Simulation summary

We ran ωB97M-V//ωB97X-D3(BJ) on the gas-phase reaction Al(CH3)3 + Si(OH)(OSiH3)3 → Al(CH3)2(OH) + Si(CH3)(OSiH3)3 (second reactant: a molecular model of a lone silanol; surface modeled: silica) and found that its Eckart-barrier tunneling enhancement factor at the highest saddle point at 100 °C is 1, its Eckart-barrier tunneling enhancement factor at the highest saddle point at 200 °C is 1, its Eckart-barrier tunneling enhancement factor at the highest saddle point at 300 °C is 1 and its Eckart-barrier tunneling enhancement factor at the highest saddle point at 400 °C is 1.
We ran ωB97M-V//ωB97X-D3(BJ) on the gas-phase ligand exchange CrO2Cl2 + Si2H6 → CrH(O)2Cl + SiH3SiH2Cl and found that its Eckart-barrier tunneling enhancement factor at the highest saddle point at 100 °C is 1, its Eckart-barrier tunneling enhancement factor at the highest saddle point at 200 °C is 1, its Eckart-barrier tunneling enhancement factor at the highest saddle point at 300 °C is 1 and its Eckart-barrier tunneling enhancement factor at the highest saddle point at 400 °C is 1.
When the addition channel of the gas-phase MoO₂I₂ + N₂H₄ reaction leading to MoO(NH₂NH)(OH)I₂ is calculated with ωB97M-V//ωB97X-D3(BJ), the Eckart-barrier tunneling enhancement factor at the highest saddle point at 100 °C is 6.5, the Eckart-barrier tunneling enhancement factor at the highest saddle point at 200 °C is 2.9, the Eckart-barrier tunneling enhancement factor at the highest saddle point at 300 °C is 2 and the Eckart-barrier tunneling enhancement factor at the highest saddle point at 400 °C is 1.6.
When the bimolecular gas-phase exchange RhF₆ + Al(CH₃)₃ → Rh(CH₃)F₅ + Al(CH₃)₂F is calculated with ωB97M-V//ωB97X-D3(BJ), the Eckart-barrier tunneling enhancement factor at the highest saddle point at 100 °C is 1, the Eckart-barrier tunneling enhancement factor at the highest saddle point at 200 °C is 1, the Eckart-barrier tunneling enhancement factor at the highest saddle point at 300 °C is 1 and the Eckart-barrier tunneling enhancement factor at the highest saddle point at 400 °C is 1.
We ran ωB97M-V//ωB97X-D3(BJ) on the gas-phase reaction HCl + SiH(OSiH3)3 → H2 + SiCl(OSiH3)3 (second reactant: a molecular model of a hydride; surface modeled: silica) and found that its Eckart-barrier tunneling enhancement factor at the highest saddle point at 100 °C is 1.3, its Eckart-barrier tunneling enhancement factor at the highest saddle point at 200 °C is 1.1, its Eckart-barrier tunneling enhancement factor at the highest saddle point at 300 °C is 1.1 and its Eckart-barrier tunneling enhancement factor at the highest saddle point at 400 °C is 1.1.
We ran ωB97M-V//ωB97X-D3(BJ) on the gas-phase reaction CoCp2 + SiH(NH2)3 → CoHCp + Si(NH2)3(cyclo[CHCHCHCHCH]) (second reactant: a molecular model of a hydride on nitride; surface modeled: silicon nitride) (remark: another of the model's groups binds in the highest saddle, which may lie too low) and found that its Eckart tunneling factor at the highest transition state (100 °C, quartet path) is 1, its Eckart tunneling factor at the highest transition state (200 °C, quartet path) is 1, its Eckart tunneling factor at the highest transition state (300 °C, quartet path) is 1 and its Eckart tunneling factor at the highest transition state (400 °C, quartet path) is 1.
We ran ωB97M-V//ωB97X-D3(BJ) on the gas-phase oxidative addition MoCp2 + SiH2Cl2 → Mo(SiH2Cl)Cp2Cl and found that its Eckart transmission coefficient κ at 100 °C (highest TS, triplet pathway) is 1, its Eckart transmission coefficient κ at 200 °C (highest TS, triplet pathway) is 1, its Eckart transmission coefficient κ at 300 °C (highest TS, triplet pathway) is 1 and its Eckart transmission coefficient κ at 400 °C (highest TS, triplet pathway) is 1.
We ran ωB97M-V//ωB97X-D3(BJ) on gas-phase abstraction from Zn(CH₃)₂ by OH to form Zn(CH₂)(CH₃) and H₂O and found that its Eckart-barrier tunneling enhancement factor at the highest saddle point at 100 °C is 1, its Eckart-barrier tunneling enhancement factor at the highest saddle point at 200 °C is 1, its Eckart-barrier tunneling enhancement factor at the highest saddle point at 300 °C is 1 and its Eckart-barrier tunneling enhancement factor at the highest saddle point at 400 °C is 1.
We ran ωB97M-V//ωB97X-D3(BJ) on the gas-phase protolysis Rh(CH2CHCH2)(CO)2 + CH3OH → Rh(CH3O)(CO)2 + CH3CHCH2 and found that its Eckart-barrier tunneling enhancement factor at the highest saddle point at 100 °C is 1, its Eckart-barrier tunneling enhancement factor at the highest saddle point at 200 °C is 1, its Eckart-barrier tunneling enhancement factor at the highest saddle point at 300 °C is 1 and its Eckart-barrier tunneling enhancement factor at the highest saddle point at 400 °C is 1.
When the gas-phase ligand exchange BCl3 + Al(N(CH3)2)3 → BCl2N(CH3)2 + Al(N(CH3)2)2Cl is calculated with ωB97M-V//ωB97X-D3(BJ), the Eckart-barrier tunneling enhancement factor at the highest saddle point at 100 °C is 1, the Eckart-barrier tunneling enhancement factor at the highest saddle point at 200 °C is 1, the Eckart-barrier tunneling enhancement factor at the highest saddle point at 300 °C is 1 and the Eckart-barrier tunneling enhancement factor at the highest saddle point at 400 °C is 1.
We ran ωB97M-V//ωB97X-D3(BJ) on the gas-phase ligand exchange Rh(hfac)(CO)2 + AlH3 → RhH(CO)2 + AlH2(hfac) (hfac: hexafluoroacetylacetonate) and found that its Eckart-barrier tunneling enhancement factor at the highest saddle point at 100 °C is 1, its Eckart-barrier tunneling enhancement factor at the highest saddle point at 200 °C is 1, its Eckart-barrier tunneling enhancement factor at the highest saddle point at 300 °C is 1 and its Eckart-barrier tunneling enhancement factor at the highest saddle point at 400 °C is 1.
We ran ωB97M-V//ωB97X-D3(BJ) on the gas-phase addition MoO2Cl2 + SiH4 → MoH(O)(SiH3O)Cl2 and found that its Eckart-barrier tunneling enhancement factor at the highest saddle point at 100 °C is 1.1, its Eckart-barrier tunneling enhancement factor at the highest saddle point at 200 °C is 1.1, its Eckart-barrier tunneling enhancement factor at the highest saddle point at 300 °C is 1 and its Eckart-barrier tunneling enhancement factor at the highest saddle point at 400 °C is 1.
We ran ωB97M-V//ωB97X-D3(BJ) (ωB97X-V for some structures) on the gas-phase addition WOF4 + H2O → W(OH)2F4 and found that its Eckart-barrier tunneling enhancement factor at the highest saddle point at 100 °C is 5.4, its Eckart-barrier tunneling enhancement factor at the highest saddle point at 200 °C is 2.6, its Eckart-barrier tunneling enhancement factor at the highest saddle point at 300 °C is 1.9 and its Eckart-barrier tunneling enhancement factor at the highest saddle point at 400 °C is 1.6.
We ran ωB97M-V//ωB97X-D3(BJ) on the gas-phase reaction NH3 + Si(OCH3)(OSiH3)3 → Si(OH)(OSiH3)3 + CH3NH2 (second reactant: a molecular model of a methoxy group; surface modeled: silica) and found that its Eckart-barrier tunneling enhancement factor at the highest saddle point at 100 °C is 1.4, its Eckart-barrier tunneling enhancement factor at the highest saddle point at 200 °C is 1.2, its Eckart-barrier tunneling enhancement factor at the highest saddle point at 300 °C is 1.1 and its Eckart-barrier tunneling enhancement factor at the highest saddle point at 400 °C is 1.1.
When the gas-phase formation of SiI(CH₃)₃ and HCl from SiCl(CH₃)₃ and HI by protonolysis is calculated with ωB97M-V//ωB97X-D3(BJ), the Eckart-barrier tunneling enhancement factor at the highest saddle point at 100 °C is 1, the Eckart-barrier tunneling enhancement factor at the highest saddle point at 200 °C is 1, the Eckart-barrier tunneling enhancement factor at the highest saddle point at 300 °C is 1 and the Eckart-barrier tunneling enhancement factor at the highest saddle point at 400 °C is 1.
We ran ωB97M-V//ωB97X-D3(BJ) on the gas-phase formation of Ta(NH₂NH)F₄ and HF from TaF₅ and N₂H₄ by protonolysis and found that its Eckart-barrier tunneling enhancement factor at the highest saddle point at 100 °C is 1, its Eckart-barrier tunneling enhancement factor at the highest saddle point at 200 °C is 1, its Eckart-barrier tunneling enhancement factor at the highest saddle point at 300 °C is 1 and its Eckart-barrier tunneling enhancement factor at the highest saddle point at 400 °C is 1.
We ran ωB97M-V//ωB97X-D3(BJ) on the gas-phase ligand exchange Ru(dmpd)2 + AlH3 → RuH(dmpd) + AlH2(dmpd) (dmpd: 2,4-dimethylpentadienyl) and found that its Eckart-barrier tunneling enhancement factor at the highest saddle point at 100 °C is 1, its Eckart-barrier tunneling enhancement factor at the highest saddle point at 200 °C is 1, its Eckart-barrier tunneling enhancement factor at the highest saddle point at 300 °C is 1 and its Eckart-barrier tunneling enhancement factor at the highest saddle point at 400 °C is 1.
When SiH₃N(CH₃)₂ + Zn(C₂H₅)₂ → SiH₂(CH₂CH₃)(N(CH₃)₂) + ZnH(C₂H₅) (ligand exchange, gas phase) is calculated with ωB97M-V//ωB97X-D3(BJ), the Eckart-barrier tunneling enhancement factor at the highest saddle point at 100 °C is 1.1, the Eckart-barrier tunneling enhancement factor at the highest saddle point at 200 °C is 1.1, the Eckart-barrier tunneling enhancement factor at the highest saddle point at 300 °C is 1 and the Eckart-barrier tunneling enhancement factor at the highest saddle point at 400 °C is 1.
We ran ωB97M-V//ωB97X-D3(BJ) on the gas-phase silylation SiH2Cl2 + SiH2Cl2 → SiH2ClSiHCl2 + HCl and found that its Eckart-barrier tunneling enhancement factor at the highest saddle point at 100 °C is 2.1, its Eckart-barrier tunneling enhancement factor at the highest saddle point at 200 °C is 1.5, its Eckart-barrier tunneling enhancement factor at the highest saddle point at 300 °C is 1.3 and its Eckart-barrier tunneling enhancement factor at the highest saddle point at 400 °C is 1.2.
We ran ωB97M-V//ωB97X-D3(BJ) on the gas-phase protolysis RuCp2 + CH3OH → Ru(CH3O)Cp + CpH and found that its Eckart-barrier tunneling enhancement factor at the highest saddle point at 100 °C is 1, its Eckart-barrier tunneling enhancement factor at the highest saddle point at 200 °C is 1, its Eckart-barrier tunneling enhancement factor at the highest saddle point at 300 °C is 1 and its Eckart-barrier tunneling enhancement factor at the highest saddle point at 400 °C is 1.
When the gas-phase silylation Cu(Me-amd) + SiH4 → Cu(SiH3) + HMe-amd (HMe-amd: N,N'-dimethylacetamidine, Me-amd: N,N'-dimethylacetamidinate) is calculated with ωB97M-V//ωB97X-D3(BJ), the Eckart-barrier tunneling enhancement factor at the highest saddle point at 100 °C is 1, the Eckart-barrier tunneling enhancement factor at the highest saddle point at 200 °C is 1, the Eckart-barrier tunneling enhancement factor at the highest saddle point at 300 °C is 1 and the Eckart-barrier tunneling enhancement factor at the highest saddle point at 400 °C is 1.
We ran ωB97M-V//ωB97X-D3(BJ) on the gas-phase reaction NH3 + SiF(OSiH3)3 → HF + Si(NH2)(OSiH3)3 (second reactant: a molecular model of a fluoride; surface modeled: silica) and found that its Eckart-barrier tunneling enhancement factor at the highest saddle point at 100 °C is 1, its Eckart-barrier tunneling enhancement factor at the highest saddle point at 200 °C is 1, its Eckart-barrier tunneling enhancement factor at the highest saddle point at 300 °C is 1 and its Eckart-barrier tunneling enhancement factor at the highest saddle point at 400 °C is 1.
When gas-phase abstraction from ScCl₃ by SiH₃ to form ScCl₂ and SiH₃Cl is calculated with ωB97M-V//ωB97X-D3(BJ), the Eckart-barrier tunneling enhancement factor at the highest saddle point at 100 °C is 1, the Eckart-barrier tunneling enhancement factor at the highest saddle point at 200 °C is 1, the Eckart-barrier tunneling enhancement factor at the highest saddle point at 300 °C is 1 and the Eckart-barrier tunneling enhancement factor at the highest saddle point at 400 °C is 1.
We ran ωB97M-V//ωB97X-D3(BJ) on the gas-phase reaction of Pt(CH₂CHCH₂)₂ with H₂ giving the oxidative-addition product PtH₂(CH₂CHCH₂)₂ and found that its Eckart-barrier tunneling enhancement factor at the highest saddle point at 100 °C is 1.3, its Eckart-barrier tunneling enhancement factor at the highest saddle point at 200 °C is 1.2, its Eckart-barrier tunneling enhancement factor at the highest saddle point at 300 °C is 1.1 and its Eckart-barrier tunneling enhancement factor at the highest saddle point at 400 °C is 1.1.
We ran ωB97M-V//ωB97X-D3(BJ) on the gas-phase abstraction Si(CH3)3(N(CH3)2) + OH → Si(CH2)(CH3)2(N(CH3)2) + H2O and found that its Eckart-barrier tunneling enhancement factor at the highest saddle point at 100 °C is 1, its Eckart-barrier tunneling enhancement factor at the highest saddle point at 200 °C is 1, its Eckart-barrier tunneling enhancement factor at the highest saddle point at 300 °C is 1 and its Eckart-barrier tunneling enhancement factor at the highest saddle point at 400 °C is 1.
When the gas-phase abstraction SiH4 + H → SiH3 + H2 is calculated with ωB97M-V//ωB97X-D3(BJ), the Eckart-barrier tunneling enhancement factor at the highest saddle point at 100 °C is 2.1, the Eckart-barrier tunneling enhancement factor at the highest saddle point at 200 °C is 1.6, the Eckart-barrier tunneling enhancement factor at the highest saddle point at 300 °C is 1.4 and the Eckart-barrier tunneling enhancement factor at the highest saddle point at 400 °C is 1.3.
We ran ωB97M-V//ωB97X-D3(BJ) on the gas-phase ligand exchange AlH(CH3)2 + Zn(C2H5)2 → AlH(C2H5)(CH3) + Zn(C2H5)(CH3) and found that its Eckart-barrier tunneling enhancement factor at the highest saddle point at 100 °C is 1, its Eckart-barrier tunneling enhancement factor at the highest saddle point at 200 °C is 1, its Eckart-barrier tunneling enhancement factor at the highest saddle point at 300 °C is 1 and its Eckart-barrier tunneling enhancement factor at the highest saddle point at 400 °C is 1.
When the gas-phase ligand exchange HfF4 + SiH2Cl2 → HfClF3 + SiH2ClF is calculated with ωB97M-V//ωB97X-D3(BJ), the Eckart-barrier tunneling enhancement factor at the highest saddle point at 100 °C is 1, the Eckart-barrier tunneling enhancement factor at the highest saddle point at 200 °C is 1, the Eckart-barrier tunneling enhancement factor at the highest saddle point at 300 °C is 1 and the Eckart-barrier tunneling enhancement factor at the highest saddle point at 400 °C is 1.
When the gas-phase formation of SiH₃OCHO and HN(CH₃)₂ from SiH₃N(CH₃)₂ and HCOOH by protonolysis is calculated with ωB97M-V//ωB97X-D3(BJ), the Eckart-barrier tunneling enhancement factor at the highest saddle point at 100 °C is 1, the Eckart-barrier tunneling enhancement factor at the highest saddle point at 200 °C is 1, the Eckart-barrier tunneling enhancement factor at the highest saddle point at 300 °C is 1 and the Eckart-barrier tunneling enhancement factor at the highest saddle point at 400 °C is 1.
When the gas-phase formation of MoO₂(CH₃O)I and HI from MoO₂I₂ and CH₃OH by protonolysis is calculated with ωB97M-V//ωB97X-D3(BJ), the Eckart-barrier tunneling enhancement factor at the highest saddle point at 100 °C is 1.5, the Eckart-barrier tunneling enhancement factor at the highest saddle point at 200 °C is 1.3, the Eckart-barrier tunneling enhancement factor at the highest saddle point at 300 °C is 1.2 and the Eckart-barrier tunneling enhancement factor at the highest saddle point at 400 °C is 1.1.
When the gas-phase insertion TiCpCl3 + SiCl2 → Ti(SiCl3)CpCl2 is calculated with ωB97M-V//ωB97X-D3(BJ), the Eckart-barrier tunneling enhancement factor at the highest saddle point at 100 °C is 1, the Eckart-barrier tunneling enhancement factor at the highest saddle point at 200 °C is 1, the Eckart-barrier tunneling enhancement factor at the highest saddle point at 300 °C is 1 and the Eckart-barrier tunneling enhancement factor at the highest saddle point at 400 °C is 1.
We ran ωB97M-V//ωB97X-D3(BJ) on the gas-phase insertion WH2Cp2 + SiCl2 → WH(SiHCl2)Cp2 and found that its Eckart-barrier tunneling enhancement factor at the highest saddle point at 100 °C is 1.2, its Eckart-barrier tunneling enhancement factor at the highest saddle point at 200 °C is 1.1, its Eckart-barrier tunneling enhancement factor at the highest saddle point at 300 °C is 1.1 and its Eckart-barrier tunneling enhancement factor at the highest saddle point at 400 °C is 1.1.